When SnLa2O2S3 (No. 62) is calculated with DFT (r2SCAN), the volume per atom is 20.8 Å3/atom.

When Ir3Ce (No. 194) is calculated with DFT-PBE, the calculated bandgap energy is 0.00 eV. As measured, Ir3Ce (R-3m) has a band gap of 0 eV (a metal, no gap).

We ran hybrid DFT (HSE06) on BiGaO3 (R3c) and found that its magnetic moment per atom is 0.00 Bohr magnetons per atom.

We ran r2SCAN+D4 on GaOBr (No. 29) and found that its magnetic moment per atom is 0.00 Bohr magnetons per atom.